Calculated properties

| crystal | system | functional | remark | result |
|---|---|---|---|---|
| bare molybdenum (110) substrate | band of the rock of CH3 bonded to N (the 2nd highest in wavenumber of 4 such; one mode per cell) at the reacting site before the step NMe2* → NMe* + CH3* (earlier: NMe2 is adsorbed alone), 1.1 nm² cell | PBEsol | such values missed their lab check in r2SCAN+rVV10 | harmonic wavenumber 1071 cm-1 |
| H interstitial near the HfO₂–Si(001) interface | 0.8 Å into the amorphous HfO2 from interface 2, the lower (001) face of Si against HfO2, bonded to 1 O at charge +1, bonded to 2 Hf at charge -1 | HSE06 | one site in one model; one charge is only metastable; its rebonding leaves an atom further out short of a bond; this method missed its lab check | transition level above valence band of Si (+1/0) 2.12 eV; transition level below conduction band of Si (+1/0) -0.99 eV; transition level above valence band of amorphous HfO2 (+1/0) 4.96 eV; transition level below conduction band of amorphous HfO2 (+1/0) 0.60 eV |
| clean monoclinic HfO₂(001) surface | etch step CF3I(g) → CF3 (on 1 O) + I (on 2 Hf), with the surface's O-Hf and Hf-O formed, and O-Hf and Hf-O parted (CF3I breaking its C-I bond), 1.06 nm² cell | ωB97M-V//r2SCAN+rVV10 | not checked against measurements; the surface is metastable, as it has a lower form | adsorption energy before reaction (negative if bound) -0.75 eV; reaction energy (from the separated reactants to the product) -3.31 eV |
| hydroxylated α-cristobalite SiO₂(101) with 4.9 single silanols per nm² | reaction O-Sb(OEt)2* + H → O-Sb(OEt)* + EtOH (ligand's removal by a hydrogen atom; following O-H* + Sb(OEt)3 → O-Sb(OEt)2* + EtOH; the grafted Sb is bonded to one O of the surface), 1.63 nm² cell | HSE06-D3(BJ)//r2SCAN+rVV10 | not checked against measurements | adsorption energy before reaction (negative if bound) -0.02 eV; reaction energy (from the separated reactants to the separated products) -0.79 eV; reaction energy (from the separated reactants to the separated products, at the best site found) -0.86 eV; reaction energy (from the separated reactants to the adsorbed products, before desorption) -1.63 eV; desorption energy of the gaseous product 0.84 eV |